| Crystal | Case | Method | Mean distance from C to 3 N neighbours (for the other of the defect's two C) [Å] | Mean distance from C to 3 N neighbours (for one of the defect's two C) [Å] |
|---|---|---|---|---|
| hexagonal BN | C–C complex (C(B)–C(B)), C_2v configuration in charge state +1, lattice parameters fixed to experiment | DFT (PBEsol) | 1.392 | 1.393 |